| crystal | system | theory | remark | result |
|---|---|---|---|---|
| single gas-phase pair of neutral Nb and Cs atoms | lowest state found, head-on (180° c.m. scattering), c.m. energies | scalar-relativistic Hartree-Fock | not checked against measurements | classical turning point at 1 eV 2.700 Å; classical turning point at 3 eV 2.286 Å; classical turning point at 10 eV 1.933 Å; classical turning point at 30 eV 1.616 Å; classical turning point at 100 eV 1.285 Å; classical turning point at 300 eV 0.990 Å |
| bare Ru(0001) | (cyclopentadienyl)tris(dimethylamido)hafnium adsorbed on a full inhibitor layer of trimethoxy(propyl)silane (bound by Si(nPr)(OMe)3 → SiC6H15O3* + ½ H2; 1.9 per nm²), 1.57 nm² cell, gas at 10 Pa | transition-state theory on r2SCAN+rVV10 | not checked against measurements; with estimated vibrations | log10 of the fractional coverage of physisorbed or chemisorbed intact molecules in equilibrium with the gas at 250 °C, not counting reactions -8.5 |
| gaseous RhH3⁺ | doublet, rearranged, cation of: rhodium trihydride | ωB97X-D3(BJ) | - | harmonic vibrational frequency of mode 1 of 6 (ascending order) 200 cm^-1; harmonic vibrational frequency of mode 2 of 6 (ascending order) 788 cm^-1; harmonic vibrational frequency of mode 3 of 6 (ascending order) 1087 cm^-1; harmonic vibrational frequency of mode 4 of 6 (ascending order) 1756 cm^-1; harmonic vibrational frequency of mode 5 of 6 (ascending order) 2323 cm^-1; harmonic vibrational frequency of mode 6 of 6 (ascending order) 3050 cm^-1 |
| tetragonal rutile SnO2 | Al–vacancy complex (Al_Sn–V_O), charge +1, atom: O with 1 Al at 1.77 Å and 2 Sn at 2.05 Å, 1.8 Å from the defect | r2SCAN | - | ground-state Bader charge of O -1.41 e; Δq_Bader(O) relative to the pristine bulk -0.12 e |
| a-SiO2 slab with 4.1 surface OH per nm² | reaction O-[C4H12NSi]* + Ru(EtCp)(dmpd) → O-Ru(EtCp)* + [C4H12NSi]dmpd (Ru(EtCp)(dmpd) = (2,4-dimethylpentadienyl)(ethylcyclopentadienyl)ruthenium) at a full inhibitor layer of bis(dimethylamino)dimethylsilane (bound by SiMe2(NMe2)2 + H* → SiC4H12N* + C2H7N; 2.1 per nm²), surface cell area 1.45 nm² | HSE06-D3(BJ)//r2SCAN+rVV10 | not checked against measurements; from a constrained structure, not a true saddle; one patch of a glass that a learned potential made; the slab has a lower form | ΔETS (vs. separated reactants) 3.37 eV; transition-state energy relative to the adsorbed state 4.24 eV |
| freestanding anatase (I41/amd) TiO2 (001) slab with 6 cation layers | 2 by 2 cell, top and bottom faces each with 3 × (O removed, NH put in its place) per 57 Å² cell | one-shot HSE06 on r2SCAN+rVV10 orbitals and geometries | not checked against measurements; these methods wrongly put other TiO2 phases below rutile | energy relative to the bulk rutile (P42/mnm) phase and free NH3 and H2O at 0 K 428.1 meV per cation; energy of the bulk counterpart above bulk rutile (P42/mnm) -90.5 meV per cation |
| single gas-phase pair of neutral O and Ba atoms | lowest state found, φ defined by V(r) = (Z_1Z_2e²/4πε_0r)φ(r) | scalar-relativistic r2SCAN | not checked against measurements | screening function χ at an internuclear separation of 0.5 Å 0.0673; screening function χ at an internuclear separation of 0.6 Å 0.0461; screening function χ at an internuclear separation of 0.7 Å 0.0329; screening function χ at an internuclear separation of 0.8 Å 0.0233; screening function χ at an internuclear separation of 0.9 Å 0.0157; screening function χ at an internuclear separation of 1 Å 0.0101 |
| amorphous InGaZnO4 with a low mass density of 5.53 g cm⁻³ | O atom (of a hydroxyl; neighbours In at 2.13 Å (which has 6 O), In at 2.13 Å (5 O); H at 0.972 Å; 0.97 Å from the defect) at interstitial H (charge +1; as a hydroxyl; nearest metals In at 2.6 Å, In at 2.7 Å, Zn at 2.8 Å, Zn at 3.0 Å and In at 3.1 Å) | r2SCAN ΔSCF | a learned potential made the glass; without the cell's charged background, about 0.2 eV higher per unit of positive charge | O 1s core-level shift (CLS) from the mean O binding energy in the pristine film 1.95 eV |
| the gas-phase reaction In(NMe2) → InH + MeN=CH2 | - | transition-state theory on PBE0-D3(BJ) | not checked against measurements; the saddle lies below the separated products | log10 k∞ (s⁻¹) at 200 °C -1.2; log10 k∞ (s⁻¹) at 300 °C 1.5; log10 k∞ (s⁻¹) at 400 °C 3.3 |
| polar o-phase (Pca21) ZrO2 (100) film with 6 layers of metal ions and vacuum on both sides | without surface passivation, polar axis along [001] | HSE06 on r2SCAN+rVV10 geometries | not checked against measurements | E_surf (mean of both faces) 1.37 J m-2; E − E(bulk monoclinic P21/c) 430.4 meV per cation; energy of the parent bulk crystal relative to the bulk monoclinic (P21/c) phase 62.7 meV per cation; absolute electrostatic potential energy difference between the vacuum regions on either side of the slab 0.00 eV |
| bare W(110) | HfI4 adsorbed on a full inhibitor layer of acetylacetone (enol) (bound by Hacac → C5H7O2* + ½ H2; 2.7 per nm²), less one molecule per cell,, 1.48 nm² cell | transition-state theory on r2SCAN+rVV10 | not checked against measurements; with estimated vibrations | Ea(molecular desorption, 250 °C) in the Arrhenius rate law 3.65 eV; log10 of the desorption prefactor of the molecularly adsorbed species in s⁻¹ at 250 °C 18.8; log10 k_des (k_des in s⁻¹) for desorption of the intact molecule at 150 °C -24.7; log10 k_des (k_des in s⁻¹) for desorption of the intact molecule at 250 °C -16.4; log10 k_des (k_des in s⁻¹) for desorption of the intact molecule at 350 °C -10.7 |
| amorphous Si3N4 surface with 4.3 NH2 nm⁻² and 4.3 NH nm⁻² | reaction iPrOH → OiPr* + H* (by O-H scission, opening one of the surface's Si-N bonds; iPrOH = isopropanol), surface cell area 1.16 nm² | HSE06-D3(BJ)//r2SCAN+rVV10 | not checked against measurements; its edge-sharing tetrahedra may be unusually reactive; one patch of a glass that a learned potential made; the slab has a lower form | reaction energy to the adsorbed products, relative to the separated reactants -1.03 eV |
| R3m-phase InGaZnO4 doped on the Zn site at Sn/(Sn + Zn) = 25 at.% (3.1×10²¹ Sn atoms/cm³) | gallium and zinc occupying different crystal layers, neutral dopant superlattice, r2SCAN cell parameters of the undoped host, SOC excluded | HSE06 on r2SCAN geometries | not checked against measurements; the valence band edge is ill-defined | mean energy of the Sn p level in the conduction band (above the valence band edge) 6.85 eV; bottom of the Sn p level in the conduction band (above the valence band edge) 6.59 eV; top of the Sn p level in the conduction band (above the valence band edge) 6.95 eV; filling of the Sn p level in the conduction band 0.0 %; share on Sn of the Sn p level in the conduction band 35 % |
| 4H-SiC | vacancy–vacancy complex (V_C–V_Si), 4H polytype, charge -1, spin 1/2, on the quasi-cubic site of C and the quasi-cubic site of Si, about Cs symmetry, nucleus: Si with 4 C at 1.81 to 1.91 Å, 3.67 Å from the atom with the most spin, mean of 2 alike | r2SCAN on HSE06 geometries | - | spin density integrated over the atom's Voronoi cell 0.001 electrons |
| a Si dangling bond (backed by two Si and one Ge) with added H near the interface of HfO2/SiO2 on Si0.5Ge0.5(001) strained to Si | 0.6 Å into the Si0.5Ge0.5 from interface 4, the lower (001) face of Si0.5Ge0.5 against SiO2 | r2SCAN | one site in one model; a lower structure may be missing; the same calculation in HSE06 missed its lab check | binding energy (positive if bound) relative to interstitial H 6.7 Å into the Si0.5Ge0.5 (Fermi level at mid-gap of Si0.5Ge0.5) 2.19 eV; binding energy (positive if bound) relative to interstitial H 6.7 Å into the Si0.5Ge0.5 (Fermi level at the CBM of Si0.5Ge0.5) 1.77 eV |
| monoclinic (P21/c) ZrO2 with Ge on 6.25% of the cation sites and uncompensated vacancies on 3.12% of the O sites | stress-free, one quasi-random Zr30Ge2O62 cell | r2SCAN+rVV10 | not checked against measurements | bulk modulus (Voigt–Reuss–Hill average) 174 GPa; GH 85 GPa |